DFT results

At the r²SCAN level, CaYCuAs2 (P63mc, no. 186) shows a stiffness coefficient c11 of 155 GPa, a stiffness coefficient c12 of 47.9 GPa, a stiffness coefficient c13 of 39.1 GPa, a stiffness coefficient c33 of 104 GPa and a stiffness coefficient c44 of 47.1 GPa. According to r²SCAN, Ta2W (P-3m1, no. 164) has an average net Bader charge per Ta atom of 0.38 e and an average net Bader charge per W atom of -0.76 e. At the r²SCAN level, YZrP (I4/mmm) shows a magnetization of 0.083 T and a spin polarization at the Fermi level of -25 %. At the r²SCAN+U level, K2MnO4 (Pnma, no. 62) shows an average net Bader charge per K atom of 0.88 e, an average net Bader charge per Mn atom of 1.99 e and an average net Bader charge per O atom of -0.94 e. At the r²SCAN level, TaPt8Ga2 (C2/m, no. 12) shows an interband part of Im ε(ω) at a photon energy of 3 eV of 20 and an interband part of Im ε(ω) at a photon energy of 5 eV of 8.2. At the r²SCAN level, Ac4Mg3Cd (P4/mmm) shows a density of states at the Fermi level with spin-orbit coupling of 1.10 per eV per atom. According to r²SCAN+U, YNiO3 (P63cm, no. 185) has a magnetic moment of 0.00 μ_B/atom. At the r²SCAN level, YPdAg2 (Cmcm) shows a PDOS(EF) of yttrium 4d orbitals per eV per atom of Y of 0.67, a PDOS(EF) of palladium 4d orbitals per eV per atom of Pd of 0.14 and a PDOS(EF) of silver 4d orbitals per eV per atom of Ag of 0.038. According to r²SCAN+rVV10, La2AsTe (R-3m) has a density of states at the Fermi level with spin-orbit coupling of 0.44 per eV per atom. According to r²SCAN, LaCe2PbSn6 (Cmmm, no. 65) has an absolute value of the spin moment μS at the Ce site (SOC included) of 0.97 μB. At the r²SCAN shifted to the HSE06 gap + SOC level, Ca3UO6 (R-3, no. 148) shows a photon energy hν at the 1 per micron onset of direct absorption of 4.51 eV, a calculated offset of the absorption onset above the band gap of 0.71 eV, a photon energy hν at the 10 per micron onset of direct absorption of 5.51 eV, a linear absorption coefficient (direct transitions, 589 nm) of 0.00 per μm and a photovoltaic efficiency limit of a 0.5 μm film from direct optical transitions of 0.1 %. According to r²SCAN, Pb(N3)Br (Pnma) has a calculated direct band gap with SOC of 2.75 eV.